Calculated properties

Cu4As [I4/m] | SOGGA | formation energy from the elements 0.0 eV per atom
trigonal In2B2PSb3 [P3m1] | GGA-PBEsol | C33 147.4 GPa | C44 24.11 GPa | polycrystalline Poisson's ratio ν (Hill average) 0.315 | Vickers hardness HV from an empirical formula 4.187 GPa | longitudinal sound velocity vl (polycrystalline) 4.214 km/s | speed of sound (shear waves, polycrystal) 2.189 km/s